DFT results

With DD-r²SCAN, we obtain for a W interstitial defect in GaN (net magnetization 1 μB (q = +3), 2 μB (q = +2), metastable geometry for q = +2) (remark: such values missed their lab check) a spectral width of the emission at T = 0 K (e⁻ capture, initial q = +3) of 0.32 eV and a luminescence band width at 0 K for capture of a hole by the defect with charge +2 of 0.36 eV. Calculations on an O atom (bonded to 1 H at 0.97 Å, 2 In at 2.13 to 2.18 Å and 1 Hf at 2.49 Å; bonded to the added H; 0.7 Å into the amorphous In2O3 from the interface) at an O vacancy with added 2 H (charge +4; 2.1 Å into the amorphous In2O3 from the interface) in a stack of amorphous HfO₂ on an amorphous In₂O₃ substrate with PBEsol ΔSCF on HSE06 geometries (remark: atoms' shifts narrowly missed their lab check; one small model of the interface; the passivant doesn't stay bonded at the defect) yield an O 1s chemical shift from the average binding energy in the bulk-like region of the amorphous In₂O₃ in the absence of the defect of 2.52 eV, an initial-state (IS) core-level shift ΔE_IS of O 1s, with the mean binding energy inside the defect-free amorphous In₂O₃ taken as zero of 1.61 eV and a final-state term in ΔE_B(O 1s), taking the interior mean of the defect-free amorphous In₂O₃ as zero of 0.91 eV. Calculations on Si–Ge bond cleavage in SiH₂(GeH₃)-GeH₃ (SiGe cluster model) by HF₂⁻ and NH₄⁺ in aqueous solution (3 additional explicit water molecules, 1 M preassociated etchant, associative pathway) with ωB97M-V/C-PCM//B3LYP-D4 (remark: this method missed its lab check; no saddle was found, so a constrained structure stands in for it; in ωB97M-V/SMD it lies below a neighboring minimum, so is no barrier from that side) yield a free energy of the second transition state (Si–Ge bond breaking) relative to the isolated reactants at 25 °C of 89.2 kJ mol⁻¹. With DFT-r2SCAN, we obtain for an O atom (bonded to 3 Zn at 1.85 to 1.93 Å) in non-crystalline In–Ga–Zn oxide with [In]:[Ga]:[Zn] = 2:2:1 (pristine structure from quench run 3) (remark: such values missed their lab check; a learned potential made the glass) a ¹⁷O quadrupolar coupling constant C_Q of -4.68 MHz and an EFG tensor asymmetry of 0.89. With ωB97M-V//ωB97X-D3(BJ), we obtain for gaseous As(OEt) (name: ethoxoarsenic) an energy change of the cation on relaxation from the neutral geometry of -0.32 eV and an energy of the relaxed anion relative to the anion at the neutral geometry of -0.12 eV. Calculations on an In atom (neighbours O at 2.07, 2.10, 2.11, 2.14 and 2.23 Å; nearest metal Ga at 2.93 Å; 2.28 Å from the defect) at an O vacancy (charge +1; the missing O was bonded to 3 In; nearest metals In at 2.1 Å, In at 2.2 Å, In at 2.3 Å, Zn at 2.9 Å and Ga at 3.4 Å) in amorphous InGaZnO₄ quenched at 3 K/ps with DFT-r2SCAN (remark: a learned potential made the glass; this form is never the stable one in HSE06) yield a l = 0 component of the spin population in the atom's PAW augmentation sphere of 0.008 electrons, an atomic p spin population (PAW sphere) of 0.009 electrons and a d spin density integrated over the atom's PAW sphere of 0.004 electrons. Calculations on the band of the O-H stretch of hydrogen-bonded OH bonded to Si (the 3rd highest in wavenumber of 3 such; one mode per cell) at the reacting site before the step O-H* + HfCl4 → O-HfCl3* + HCl on amorphous SiO2 with 4.1 OH per nm² (1.5 nm² cell) with r²SCAN+rVV10 (remark: one small patch, and a learned potential made the glass) yield a mean bond length ⟨r⟩ of the stretching bonds of 0.973 angstrom, a Cartesian IFC between the bonded atoms in the bond direction of 42.7 eV/Å² and a length of the H···O hydrogen bond of 1.70 angstrom. With DFT-PBEsol, we obtain for Rh on the Al site in L12 ScAl₃ (remark: not checked against measurements) a ΔE_f at a hydrostatic volume change ΔV/V_0 = -1.5% of -26 meV, a ΔE_f at a hydrostatic volume change ΔV/V_0 = +1.5% of 27 meV, a formation energy relative to the unstrained crystal at -2% biaxial strain in the (001) plane, most stable orientation of -89 meV, a formation energy relative to the unstrained crystal at +2% biaxial strain in the (001) plane, most stable orientation of -3 meV, an E_form(ε = -1%) − E_form(ε = 0), uniaxial σ ∥ [100], lowest-energy orientation of -34 meV and an E_form(ε = +1%) − E_form(ε = 0), uniaxial σ ∥ [100], lowest-energy orientation of 0 meV.